1. tungsten aluminum silicide W3Al10Si2 in #8: GGA-PBE magnetic moment 0.00 μ_B/atom
2. Si4OCl4 in Amm2: r2SCAN+D4 magnetic moment 0.00 μ_B/atom
3. barium zinc antimonide BaZnSb in #156: r2SCAN+rVV10 magnetic moment 0.00 μ_B/atom
4. NaCl-type LuN: r2SCAN+rVV10 magnetic moment 0.00 μ_B/atom